First-principles data

crystal  space group  functional  result
Cs2HgPdCl6  I4/mmm  r2SCAN+rVV10  mean Cs on-site force constant 20 N/m; mean Hg on-site force constant 140 N/m; mean Pd on-site force constant 210 N/m; mean Cl on-site force constant 69 N/m
C6H4Cl2N2NiS  Pmma, no. 51  r2SCAN+rVV10  mean Ni on-site force constant 141 N/m; mean C on-site force constant 786 N/m; mean N on-site force constant 499 N/m; mean H on-site force constant 230 N/m; mean S on-site force constant 403 N/m; mean Cl on-site force constant 75 N/m
HoIrGe2  Immm, no. 71  r2SCAN  mean Ho on-site force constant 102 N/m; mean Ir on-site force constant 224 N/m; mean Ge on-site force constant 161 N/m
Rb3Sn2(SO4)2Cl3  C2/m  r2SCAN  mean Rb on-site force constant 31 N/m; mean Sn on-site force constant 121 N/m; mean S on-site force constant 1214 N/m; mean Cl on-site force constant 41 N/m; mean O on-site force constant 347 N/m
LaPtSi2  Cmcm, no. 63  r2SCAN  mean La on-site force constant 117 N/m; mean Pt on-site force constant 193 N/m; mean Si on-site force constant 131 N/m
perovskite HoMnO3  -  r2SCAN+U  mean Ho on-site force constant 221 N/m; mean Mn on-site force constant 339 N/m; mean O on-site force constant 184 N/m
BaBiPtO6  P312, no. 149  r2SCAN  mean Ba on-site force constant 69 N/m; mean Bi on-site force constant 331 N/m; mean Pt on-site force constant 656 N/m; mean O on-site force constant 172 N/m
Rb2PtC2  P-3m1, no. 164  r2SCAN  mean Rb on-site force constant 30 N/m; mean Pt on-site force constant 218 N/m; mean C on-site force constant 508 N/m
SnSb2Te4  R-3m, no. 166  r2SCAN+rVV10  mean Sn on-site force constant 48 N/m; mean Sb on-site force constant 63 N/m; mean Te on-site force constant 62 N/m
Gd5As2O10I  C2/m, no. 12  r2SCAN  mean Gd on-site force constant 201 N/m; mean As on-site force constant 403 N/m; mean O on-site force constant 172 N/m; mean I on-site force constant 71 N/m
Cu2MnSiTe4  I-42m, no. 121  r2SCAN+rVV10  mean Cu on-site force constant 72 N/m; mean Mn on-site force constant 88 N/m; mean Si on-site force constant 171 N/m; mean Te on-site force constant 131 N/m
La3NiInS7  P6_3, no. 173  r2SCAN  mean La on-site force constant 112 N/m; mean Ni on-site force constant 73 N/m; mean In on-site force constant 179 N/m; mean S on-site force constant 104 N/m
Ag4Sn3Se8  R-3m, no. 166  r2SCAN+rVV10  mean Ag on-site force constant 55 N/m; mean Sn on-site force constant 123 N/m; mean Se on-site force constant 96 N/m
Ti3Ta2C4  C2/m, no. 12  r2SCAN  mean Ti on-site force constant 271 N/m; mean Ta on-site force constant 318 N/m; mean C on-site force constant 269 N/m
GdPtSb  F-43m  r2SCAN  mean Gd on-site force constant 155 N/m; mean Pt on-site force constant 94 N/m; mean Sb on-site force constant 123 N/m
MgNi2P  Pnma, no. 62  r2SCAN  mean Mg on-site force constant 90 N/m; mean Ni on-site force constant 134 N/m; mean P on-site force constant 213 N/m
ZnSb2F12  P-1, no. 2  r2SCAN+rVV10  mean Zn on-site force constant 164 N/m; mean Sb on-site force constant 795 N/m; mean F on-site force constant 168 N/m
α-Al2O3  R-3c, no. 167  r2SCAN  mean Al on-site force constant 346 N/m; mean O on-site force constant 304 N/m
GdTa7O19  P-6c2, no. 188  r2SCAN  mean Gd on-site force constant 152 N/m; mean Ta on-site force constant 492 N/m; mean O on-site force constant 247 N/m
ZrFe4Al8  I4/mmm, no. 139  r2SCAN  mean Zr on-site force constant 128 N/m; mean Fe on-site force constant 187 N/m; mean Al on-site force constant 142 N/m
Ba4In2Se2S5  P4/mbm, no. 127  r2SCAN+rVV10  mean Ba on-site force constant 69 N/m; mean In on-site force constant 163 N/m; mean Se on-site force constant 89 N/m; mean S on-site force constant 94 N/m
SrGeV2O8  C2/c, no. 15  r2SCAN  mean Sr on-site force constant 90 N/m; mean Ge on-site force constant 394 N/m; mean V on-site force constant 811 N/m; mean O on-site force constant 265 N/m
trigonal YOF  -  r2SCAN  mean Y on-site force constant 236 N/m; mean O on-site force constant 185 N/m; mean F on-site force constant 99 N/m
Ba2SrCaTe4  P2/m, no. 10  r2SCAN+rVV10  mean Ba on-site force constant 64 N/m; mean Sr on-site force constant 65 N/m; mean Ca on-site force constant 48 N/m; mean Te on-site force constant 62 N/m
BaPtAs  P213  r2SCAN+rVV10  mean Ba on-site force constant 64 N/m; mean Pt on-site force constant 130 N/m; mean As on-site force constant 156 N/m
SrHf4(AsO4)6  R-3, no. 148  r2SCAN  mean Sr on-site force constant 80 N/m; mean Hf on-site force constant 398 N/m; mean As on-site force constant 823 N/m; mean O on-site force constant 286 N/m
WGe2  I4/mmm  r2SCAN  mean W on-site force constant 226 N/m; mean Ge on-site force constant 167 N/m
coesite (SiO2)  C2/c  r2SCAN  mean Si on-site force constant 778 N/m; mean O on-site force constant 417 N/m
BaMgBiF  P4/nmm, no. 129  r2SCAN+rVV10  mean Ba on-site force constant 76 N/m; mean Mg on-site force constant 69 N/m; mean Bi on-site force constant 85 N/m; mean F on-site force constant 49 N/m
KTbGeS4  P2_1, no. 4  r2SCAN+rVV10  mean K on-site force constant 25 N/m; mean Tb on-site force constant 125 N/m; mean Ge on-site force constant 287 N/m; mean S on-site force constant 130 N/m
KAuS  Cmcm, no. 63  r2SCAN+rVV10  mean K on-site force constant 31 N/m; mean Au on-site force constant 128 N/m; mean S on-site force constant 135 N/m
La3Si2O8Cl  C2/c, no. 15  r2SCAN  mean La on-site force constant 176 N/m; mean Si on-site force constant 753 N/m; mean O on-site force constant 262 N/m; mean Cl on-site force constant 62 N/m